Simulation summary

[rev-vdW-DF2] ReS4Se2W2 (space group Cm), at 2 GPa: volume = 18 Å³ per atom
[OFR2] Co2NiSi2 (space group P3m1) (remark: doubtful: it includes the strain energy of another functional's geometry): E_f = -0.1 eV per atom
[DFT (PBEsol)] Fe2MnPdPt2 (space group P4mm), on the lattice of MnFe2PdNi2: mean density of states in a window of roughly ±0.2 eV centred on E_F = 0.948 states/eV per atom, spin polarization near the Fermi level = 18.98 %, Voigt–Reuss–Hill shear modulus = 158.8 GPa, Young's modulus (Voigt–Reuss–Hill average) = 412.5 GPa, c11 = 591.7 GPa, c12 = 135.3 GPa
[PBEsol+D3(BJ)] Be2Si2BiAs3 (space group C2): E_onset (α = 10 μm⁻¹) = 1.920 eV, reflectance at 589 nm = 43.97 %, 589 nm refractive index = 4.785, k at 589 nm = 0.832, 193 nm refractive index = 1.217, k at 193 nm = 2.654